First-principles data

Compound  Symmetry  Method  Result
Ga3La3O12Sb2  Ia-3d, cubic  DFT (r2SCAN)  average volume per atom 14.3 Å^3/atom
Al7In2P9Zn2  Imm2, orthorhombic  hybrid DFT (HSE06)  calculated minimum direct band gap 1.43 eV